crystal & space group & theory & result \\
\hline
tetragonal Sr₅Ga₂Sb & I4/mcm, no. 140 & r2SCAN & Bader volume averaged over Sr sites 24.7 Å^3; Bader volume averaged over Ga sites 44.6 Å^3; Bader volume averaged over Sb sites 63.0 Å^3 \\
monoclinic MgBi & C2/m, no. 12 & r2SCAN+rVV10 & Bader volume averaged over Mg sites 8.0 Å^3; Bader volume averaged over Bi sites 45.9 Å^3 \\
K2PtRh2Se6 & C2/m & r2SCAN+rVV10 & Bader volume averaged over K sites 21.8 Å^3; Bader volume averaged over Pt sites 18.0 Å^3; Bader volume averaged over Rh sites 15.8 Å^3; Bader volume averaged over Se sites 28.6 Å^3 \\
cubic ScCo₄Cu & F4̄3m, no. 216 & r2SCAN & Bader volume averaged over Sc sites 10.1 Å^3; Bader volume averaged over Co sites 13.0 Å^3; Bader volume averaged over Cu sites 13.8 Å^3 \\
Rb4AgAuSb2 & C2/m & r2SCAN+rVV10 & Bader volume averaged over Rb sites 31.0 Å^3; Bader volume averaged over Ag sites 33.3 Å^3; Bader volume averaged over Au sites 37.7 Å^3; Bader volume averaged over Sb sites 48.5 Å^3 \\
trigonal Tl₃Hg₂ZnF₉ & P3̄m1, no. 164 & r2SCAN & Bader volume averaged over Tl sites 28.0 Å^3; Bader volume averaged over Hg sites 16.9 Å^3; Bader volume averaged over Zn sites 8.2 Å^3; Bader volume averaged over F sites 13.9 Å^3 \\
monoclinic Cs₂Cd₂S₃ & C2/m, no. 12 & r2SCAN+rVV10 & Bader volume averaged over Cs sites 38.1 Å^3; Bader volume averaged over Cd sites 20.3 Å^3; Bader volume averaged over S sites 32.8 Å^3 \\
monoclinic Ba₄EuPd₃O₁₂ & C2/m, no. 12 & r2SCAN & Bader volume averaged over Ba sites 23.2 Å^3; Bader volume averaged over Eu sites 13.7 Å^3; Bader volume averaged over Pd sites 10.7 Å^3; Bader volume averaged over O sites 13.3 Å^3 \\
tetragonal CoMn₃N₄ & I4̄2m, no. 121 & r2SCAN & Bader volume averaged over Co sites 9.8 Å^3; Bader volume averaged over Mn sites 9.4 Å^3; Bader volume averaged over N sites 12.3 Å^3 \\
triclinic C₁₈H₂₄CuN₆O₁₀ & P1̄, no. 2 & r2SCAN+rVV10 & Bader volume averaged over N sites 12.1 Å^3; Bader volume averaged over H sites 3.6 Å^3; Bader volume averaged over Cu sites 9.4 Å^3; Bader volume averaged over C sites 8.9 Å^3; Bader volume averaged over O sites 17.1 Å^3 \\
tetragonal Ba₄Nd₂Cu₂O₉ & P4̄n2, no. 118 & r2SCAN+U & Bader volume averaged over Ba sites 23.9 Å^3; Bader volume averaged over Nd sites 16.3 Å^3; Bader volume averaged over Cu sites 10.3 Å^3; Bader volume averaged over O sites 14.3 Å^3 \\
Ba3In4Bi4 & Immm & r2SCAN+rVV10 & Bader volume averaged over Ba sites 30.1 Å^3; Bader volume averaged over In sites 30.7 Å^3; Bader volume averaged over Bi sites 43.2 Å^3 \\